DFT results

With transition-state theory on rev-vdW-DF2//r²SCAN+rVV10, we obtain for the reaction O-H* + Hf(NEtMe)4 → O-Hf(NEtMe)3* + HNEtMe (Hf(NEtMe)4 = tetrakis(ethylmethylamido)hafnium) at a full inhibitor layer of (dimethylamino)trimethylsilane (bound by SiMe3(NMe2) + H* → SiC3H9* + C2H7N; 2.5 per nm²) on amorphous HfO2 with 6.7 OH per nm² (1.19 nm² cell, gas at 10 Pa) (remark: not checked against measurements; a surface atom is drawn up, over an unknown barrier; one patch of a glass that a learned potential made; other bonds change too; with estimated vibrations) a log10 of the rate constant of desorption of the gaseous product in s⁻¹ (250 °C) of 11.9.